Computed values

compound	case	theory	remark	C_Q (e²qQ/h) of ¹⁷O [MHz]
non-crystalline InGaZnO4 formed by cooling at 270 kelvin per picosecond	O atom (bonded to 1 In, 2 Ga and 1 Zn; to 1 In, 1 Ga and 1 Zn without the defect; 2.67 Å from the defect) at an O vacancy with one H 4.0 Å away (charge +1; as H on metal; the missing O was bonded to 1 In and 2 Zn; the metals nearest to the vacant site are Zn at 1.8 Å, In at 2.2 Å, Zn at 2.3 Å, In at 2.8 Å and Ga at 3.1 Å)	LAK on r2SCAN geometries	such values missed their lab check; a learned potential made the glass; includes a lasting rearrangement of the glass	-3.59
amorphous Ga-Zn-O with Ga:Zn = 1:1	O atom (bonded to 2 Ga and 2 Zn; 3.65 Å from the defect) at interstitial H (charge -1; as a hydroxyl; nearest metals Zn at 2.4 Å, Ga at 2.5 Å, Ga at 2.6 Å, Zn at 2.7 Å and Ga at 3.0 Å)	HSE06 on r2SCAN geometries	such values missed their lab check; a learned potential made the glass; metals trap two of the electrons; includes a lasting rearrangement of the glass	2.24